Computed values

| Compound | Space group | System | Functional | Remark | Result |
|---|---|---|---|---|---|
| C | Fd-3m | Al on C's site next to N on C's site, charge -1, spin 1/2, about Cs symmetry | r2SCAN on HSE06 geometries | - | sum of Al atomic spin populations 0.00 electrons; sum of C atomic spin populations 0.80 electrons; sum of N atomic spin populations 0.20 electrons |
| Si0.5Ge0.5(100)-p(2×2) buckled dimers + 8.2 H/nm² (adsorbed on the bare surface) | - | 1.23 nm² surface cell | HSE06//r2SCAN+rVV10 | a rebuilt layer, which a real surface needn't reach; one random arrangement of the alloy; r2SCAN+rVV10 missed its lab check on level shifts | valence band maximum of the slab's upper half relative to vacuum -5.27 eV; LUMO level of the upper half of the slab relative to vacuum -3.37 eV |
| interface between Si4O5N2 and Si(001) | - | Si dangling bond (backed by three Si, a model of the Pb1 centre) with added S near the interface, Si side of interface 2, d = 1.1 Å | HISS | one site in one model; shallow levels aren't counted; a lower structure may be missing; the passivant also bonds to other atoms | most stable defect charge state with the Fermi energy at the top of the silicon valence band 1 e; stable charge state at the Si CBM -1 e |
| initially clean Cu(111) with 27.3 H atoms added per nm² | - | recoil ejection of Cu from the surface, kick along the outward normal to the Cu atom, which has 9 Cu-Cu and 4 Cu-H bonds to the surface and lies 0.98 Å below the highest atom, 0.66 nm² cell at 0 K, one trajectory after a recoil of 6.027 eV, the departing fragment being the kicked atoms with any ligands that hung on them, less any that have broken away | r2SCAN molecular dynamics | may be off, as the trajectory didn't conserve energy well | peak binding force on the escaping fragment 2.19 eV/Å; Δz at F_max for the departing fragment 2.05 angstrom |